Compound & Space group & System & Method & Remark & Result \\
\hline
orthorhombic Mo2W3Si10 & Fmmm & +3% uniaxial strain along [100] & DFT (PBEsol) & - & electronic DOS in a window of about ±0.4 eV centered on the Fermi energy 0.123 states/eV per atom; total energy per atom referenced to zero strain 15.94 meV/atom; uniaxial stress (tension positive) 12.56 GPa \\
orthorhombic Mn2KRbF10 & Pmc21 & - & PBE+U & - & total magnetic moment per atom 0.4 μB per atom \\
tetragonal Al4NPAs2 & I-4 & - & GFN1-xTB (tight binding) & - & lowest optical phonon frequency at Γ (imaginary shown as negative) 83.31 1/cm \\
orthorhombic tantalum pentoxide & Cmmm & -2.4% biaxial strain in the (001) plane & PET-MAD-S 1.6 (machine-learned potential) & - & total energy per atom referenced to zero strain 29.64 meV/atom; direction-averaged in-plane stress σ_ip (positive for tension) -15.29 GPa \\
monoclinic ZnMg3Se4 & C2/m & - & MACE-MPA-0 (machine-learned potential) & - & G_H 38.08 GPa; Young's modulus (Voigt–Reuss–Hill average) 95.26 GPa; ν_H 0.251; v_L (polycrystal) 4.986 km/s; aggregate shear-wave velocity V_S 2.875 km/s; Debye temperature derived from elastic moduli 347.4 K \\
Ag4Cd2CS2 & P4/mmm & at 1.5 GPa & PBE+D3 & doubtful & electronic DOS in a window of about ±0.2 eV centered on the Fermi energy 0.370 states/eV per atom \\
tetragonal Hg3SnSe3Te & P4mm & - & rev-vdW-DF2 & - & mean atomic volume 26 Å³ per atom \\
ScPb2NbO6 & Pmm2 & +1.5% uniaxial strain along [010], other dimensions held & r2SCAN meta-GGA & - & total energy per atom referenced to zero strain 1.846 meV/atom; uniaxial stress (tension positive) 3.246 GPa \\